DFT results

In3AsS2 in Immm (on the lattice of Sc3AsS2) was studied in SevenNet-0 (machine-learned potential), where its lowest q = 0 optical phonon frequency ν$_{opt}$ (minus sign if imaginary) equals -25.69 cm⁻¹. Within DFT-PBEsol, the indium gallium selenide InGaSe$_{2}$ in #160 is found to have an electronic DOS in a window of about ±0.2 eV centered on the Fermi energy of 0.285 states/eV per atom, an average electron speed at the Fermi level of 6.594 10⁵ m/s, a shear modulus (VRH average) of 23.73 GPa, a VRH Young's modulus of 62.01 GPa, an elastic modulus C$_{11}$ of 86.24 GPa and an elastic modulus C$_{12}$ of 39.94 GPa. Within DFT-r2SCAN, half-Heusler ZrRuTe (ε_[111] = +1.6%, uniaxial) is found to have a strain-induced change in total energy of 2.627 meV atom⁻¹ and a uniaxial stress (+ tensile, − compressive) of 2.582 GPa. LaCu$_{2}$BiO$_{2}$Se$_{2}$ in #99 was studied in DFT-r2SCAN, where its average volume per atom equals 17.7 A^3/atom. Within r²SCAN+rVV10, Ta2Sn2S7Se in P3m1 is found to have an average volume per atom of 21.6 A^3/atom. the scandium gallium nitride ScGa$_{2}$N$_{3}$ in #44 was studied in PET-OMAD-S (machine-learned potential), where its bulk modulus B equals 164 GPa. Within DD-RSH-CAM, the calcium tungsten oxide Ca$_{3}$W$_{2}$O$_{9}$ in #166 is found to have a calculated bandgap energy of 4.91 eV. Al$_{3}$InPAs$_{3}$ in #8 was studied in AM05 (remark: doubtful: it includes the strain energy of another functional's geometry), where its formation enthalpy equals -0.16 eV per atom.